Calculated properties

Q: What does DFT-r2SCAN give for an In atom (bonded to 6 O; 3.79 Å from the defect) at an O vacancy (charge 0; the missing O was bonded to 2 In and 1 Zn; nearest metals In at 1.6 Å, In at 2.3 Å, Ga at 2.8 Å, Zn at 2.9 Å and Ga at 3.4 Å) in amorphous In-Ga-Zn-O (In:Ga:Zn = 3:2:1) (remark: not checked against measurements; a learned potential made the glass; with the core hole its sign may differ)?
A: The initial-state In 1s core-level binding energy shift relative to the In average in the defect-free film is 0.15 eV and the In 1s binding energy shift in the initial-state approximation, relative to the same atom without the defect is -0.10 eV.

Task: estimate the DFT-r2SCAN result for an In atom (bonded to 5 O; to 6 O without the defect; 3.98 Å from the defect) at an O vacancy holding two H (charge +2; as one H on metal and a hydroxyl; the missing O was bonded to 3 In and 1 Ga; nearest metals In at 2.2 Å, In at 2.2 Å, In at 2.3 Å, Ga at 2.4 Å and In at 3.1 Å) in amorphous In-Ga-Zn oxide (In:Ga:Zn = 4:1:1) (remark: not checked against measurements; a learned potential made the glass; without the cell's charged background, about 0.2 eV higher per unit of positive charge; with the core hole its sign may differ).
Answer: initial-state In 1s core-level binding energy shift relative to the In average in the defect-free film 0.19 eV and In 1s binding energy shift in the initial-state approximation, relative to the same atom without the defect 0.10 eV

Q: What does DFT-r2SCAN give for an In atom (bonded to 6 O; to 5 O without the defect; 3.65 Å from the defect) at an O vacancy holding one H (charge -1; as H on metal; the missing O was bonded to 3 In; nearest metals In at 1.8 Å, In at 1.9 Å, In at 2.2 Å, In at 3.5 Å and In at 3.5 Å) in amorphous form of In₂O₃ (remark: not checked against measurements; a learned potential made the glass; it may ionize in a larger cell; metals trap two of the electrons, and in HSE06 such forms are almost never as stable as charge +1; without the cell's charged background, about 0.2 eV higher per unit of positive charge; with the core hole its sign may differ)?
A: The initial-state In 1s core-level binding energy shift relative to the In average in the defect-free film is -0.01 eV and the In 1s binding energy shift in the initial-state approximation, relative to the same atom without the defect is -0.04 eV.

Q: What does DFT-r2SCAN give for an In atom (bonded to 4 O; to 5 O without the defect; 3.29 Å from the defect) at interstitial H (charge -1; as H on metal; nearest metals Zn at 1.6 Å, Zn at 1.7 Å, In at 3.2 Å, In at 3.2 Å and Ga at 3.3 Å) in amorphous InGaZnO4 (remark: not checked against measurements; a learned potential made the glass; usually not the lowest form at this charge; without the cell's charged background, about 0.2 eV higher per unit of positive charge; with the core hole its sign may differ)?
A: The initial-state In 1s core-level binding energy shift relative to the In average in the defect-free film is -0.15 eV and the In 1s binding energy shift in the initial-state approximation, relative to the same atom without the defect is 0.18 eV.

Task: estimate the DFT-r2SCAN result for an In atom (bonded to 6 O; to 5 O without the defect; 3.37 Å from the defect) at an O vacancy (charge +2; the missing O was bonded to 3 In; nearest metals In at 2.3 Å, In at 2.3 Å, In at 2.5 Å, In at 3.1 Å and In at 3.2 Å) in amorphous In-Ga-Zn oxide (In:Ga:Zn = 10:1:1) (remark: not checked against measurements; a learned potential made the glass; without the cell's charged background, about 0.2 eV higher per unit of positive charge; with the core hole its sign may differ).
Answer: initial-state In 1s core-level binding energy shift relative to the In average in the defect-free film -0.13 eV and In 1s binding energy shift in the initial-state approximation, relative to the same atom without the defect -0.16 eV

Q: What does DFT-r2SCAN give for an In atom (bonded to 6 O; 3.91 Å from the defect) at an O vacancy holding two H (charge +2; as one H on metal and a hydroxyl; the missing O was bonded to 1 In and 2 Ga; nearest metals Ga at 1.7 Å, Ga at 2.2 Å, In at 2.4 Å, In at 3.2 Å and Ga at 3.4 Å) in amorphous ternary oxide containing indium and gallium in a mole ratio of 3 to 1 (remark: not checked against measurements; a learned potential made the glass; includes a lasting rearrangement of the glass; without the cell's charged background, about 0.2 eV higher per unit of positive charge; with the core hole its sign may differ)?
A: The initial-state In 1s core-level binding energy shift relative to the In average in the defect-free film is -0.47 eV and the In 1s binding energy shift in the initial-state approximation, relative to the same atom without the defect is 0.18 eV.

Q: What does DFT-r2SCAN give for an In atom (bonded to 6 O; 3.99 Å from the defect) at interstitial H (charge -1; as H on metal; nearest metals In at 1.9 Å, In at 1.9 Å, In at 3.1 Å, Zn at 3.1 Å and Zn at 3.2 Å) in amorphous In-Zn oxide (In:Zn = 1:2) (remark: not checked against measurements; a learned potential made the glass; usually not the lowest form at this charge; without the cell's charged background, about 0.2 eV higher per unit of positive charge; with the core hole its sign may differ)?
A: The initial-state In 1s core-level binding energy shift relative to the In average in the defect-free film is 0.07 eV and the In 1s binding energy shift in the initial-state approximation, relative to the same atom without the defect is 0.12 eV.

Q: What does DFT-r2SCAN give for an In atom (bonded to 5 O; 3.50 Å from the defect) (the higher in shift of 2 such) at interstitial H (charge -1; as H on metal; nearest metals Zn at 1.6 Å, Zn at 1.7 Å, In at 3.0 Å, Zn at 3.3 Å and In at 3.4 Å) in amorphous ternary oxide containing indium and zinc in a mole ratio of 2 to 1 (remark: not checked against measurements; a learned potential made the glass; usually not the lowest form at this charge; without the cell's charged background, about 0.2 eV higher per unit of positive charge; with the core hole its sign may differ)?
A: The initial-state In 1s core-level binding energy shift relative to the In average in the defect-free film is 0.55 eV and the In 1s binding energy shift in the initial-state approximation, relative to the same atom without the defect is 0.16 eV.

Task: estimate the DFT-r2SCAN result for an In atom (bonded to 6 O; 3.39 Å from the defect) at an O vacancy holding two H (charge 0; as two H on metals; the missing O was bonded to 2 In and 1 Ga; nearest metals Ga at 1.8 Å, In at 2.1 Å, In at 2.4 Å, Ga at 3.4 Å and Zn at 3.5 Å) in amorphous In-Ga-Zn-O (In:Ga:Zn = 3:1:2) (remark: not checked against measurements; a learned potential made the glass; with the core hole its sign may differ).
Answer: initial-state In 1s core-level binding energy shift relative to the In average in the defect-free film 0.10 eV and In 1s binding energy shift in the initial-state approximation, relative to the same atom without the defect -0.07 eV

Q: What does DFT-r2SCAN give for an In atom (bonded to 5 O; to 6 O without the defect; 3.81 Å from the defect) at interstitial H (charge -1; as H on metal; nearest metals Zn at 1.7 Å, In at 1.9 Å, Zn at 2.7 Å, Ga at 2.9 Å and Zn at 3.4 Å) in amorphous In-Ga-Zn oxide (In:Ga:Zn = 1:1:2) (remark: not checked against measurements; a learned potential made the glass; usually not the lowest form at this charge; includes a lasting rearrangement of the glass; without the cell's charged background, about 0.2 eV higher per unit of positive charge; with the core hole its sign may differ)?
A: The initial-state In 1s core-level binding energy shift relative to the In average in the defect-free film is 0.03 eV and the In 1s binding energy shift in the initial-state approximation, relative to the same atom without the defect is 0.06 eV.

Q: What does DFT-r2SCAN give for an In atom (bonded to 6 O; 3.68 Å from the defect) at interstitial H (charge -1; as H on metal; nearest metals Zn at 1.7 Å, In at 1.9 Å, Zn at 2.5 Å, Zn at 3.2 Å and In at 3.3 Å) in amorphous In-Zn oxide (In:Zn = 1:1) (remark: not checked against measurements; a learned potential made the glass; usually not the lowest form at this charge; without the cell's charged background, about 0.2 eV higher per unit of positive charge; with the core hole its sign may differ)?
A: The initial-state In 1s core-level binding energy shift relative to the In average in the defect-free film is -0.03 eV and the In 1s binding energy shift in the initial-state approximation, relative to the same atom without the defect is -0.48 eV.

Task: estimate the DFT-r2SCAN result for an In atom (bonded to 6 O; 2.58 Å from the defect) at an O vacancy holding two H (charge +2; as one H on metal and a hydroxyl; the missing O was bonded to 3 In and 1 Zn; nearest metals In at 2.0 Å, Zn at 2.1 Å, In at 2.3 Å, In at 2.7 Å and Ga at 3.1 Å) in amorphous In-Ga-Zn-O (In:Ga:Zn = 4:2:3) (remark: not checked against measurements; a learned potential made the glass; without the cell's charged background, about 0.2 eV higher per unit of positive charge; with the core hole its sign may differ).
Answer: initial-state In 1s core-level binding energy shift relative to the In average in the defect-free film 0.29 eV and In 1s binding energy shift in the initial-state approximation, relative to the same atom without the defect 0.62 eV

Task: estimate the DFT-r2SCAN result for an In atom (bonded to 6 O; 3.85 Å from the defect) at an O vacancy holding two H (charge 0; as two H on metals; the missing O was bonded to 1 In and 2 Ga; nearest metals Ga at 1.9 Å, Ga at 2.0 Å, In at 2.2 Å, In at 3.2 Å and Ga at 3.2 Å) in amorphous ternary oxide containing indium and gallium in a mole ratio of 1 to 1 (remark: not checked against measurements; a learned potential made the glass; with the core hole its sign may differ).
Answer: initial-state In 1s core-level binding energy shift relative to the In average in the defect-free film 0.05 eV and In 1s binding energy shift in the initial-state approximation, relative to the same atom without the defect 0.23 eV

Task: estimate the DFT-r2SCAN result for an In atom (bonded to 6 O; 3.68 Å from the defect) at interstitial H (charge +1; as a hydroxyl; nearest metals Zn at 2.4 Å, In at 2.6 Å, Ga at 2.6 Å, In at 2.8 Å and In at 3.1 Å) in amorphous In-Ga-Zn-O (In:Ga:Zn = 5:1:3) (remark: not checked against measurements; a learned potential made the glass; without the cell's charged background, about 0.2 eV higher per unit of positive charge; with the core hole its sign may differ).
Answer: initial-state In 1s core-level binding energy shift relative to the In average in the defect-free film -0.13 eV and In 1s binding energy shift in the initial-state approximation, relative to the same atom without the defect -0.06 eV

Task: estimate the DFT-r2SCAN result for an In atom (with a share of the trapped electrons; neighbours O at 2.08, 2.15, 2.25 and 2.36 Å; nearest metal In at 2.91 Å; 1.89 Å from the defect) at an O vacancy (charge 0; the missing O was bonded to 2 In, 1 Ga and 1 Zn; nearest metals In at 1.8 Å, In at 1.9 Å, Ga at 2.2 Å, Zn at 2.5 Å and Ga at 3.6 Å) in amorphous In-Ga-Zn-O (In:Ga:Zn = 1:3:2) (remark: not checked against measurements; a learned potential made the glass; with the core hole its sign may differ).
Answer: initial-state In 1s core-level binding energy shift relative to the In average in the defect-free film 0.15 eV and In 1s binding energy shift in the initial-state approximation, relative to the same atom without the defect 0.26 eV

Q: What does DFT-r2SCAN give for an In atom (neighbours O at 2.12, 2.16, 2.16, 2.19, 2.29 and 2.39 Å; nearest metal Ga at 3.13 Å; 2.61 Å from the defect) at interstitial H (charge +1; as a hydroxyl; nearest metals In at 2.4 Å, In at 2.6 Å, In at 2.7 Å, In at 2.7 Å and Ga at 2.9 Å) in amorphous In-Ga oxide (In:Ga = 2:1) (remark: not checked against measurements; a learned potential made the glass; without the cell's charged background, about 0.2 eV higher per unit of positive charge; with the core hole its sign may differ)?
A: The initial-state In 1s core-level binding energy shift relative to the In average in the defect-free film is 0.34 eV and the In 1s binding energy shift in the initial-state approximation, relative to the same atom without the defect is 0.36 eV.